| Formula | Space group | Case | Theory | Remark | Result |
|---|---|---|---|---|---|
| trigonal TaNbW2Se8 | #156 | In substituting for W (InW) (site 2 of 2), 1 out of 8 | DFT-LDA | doubtful: it includes the strain energy of another functional's geometry | substitutional energy 4.15 eV |
| trigonal NbV5 | #164 | (10-10) facet, 11.1 Å thick layer | r2SCAN meta-GGA | - | E_vac − EF 3.85 eV |
| triclinic Nb3Se5 | #1 | Cl substituting for Se (ClSe) (site 4 of 10), 1 out of 30 | vdW-DF3-opt2 | doubtful: it includes the strain energy of another functional's geometry | substitutional energy 0.25 eV |
| tetragonal PdAu6 | #123 | neutral Pd self-interstitial (Pd_i), simulation box of 28 atoms | HISS | - | DOS within ~0.4 eV of EF 0.220 states/eV per atom |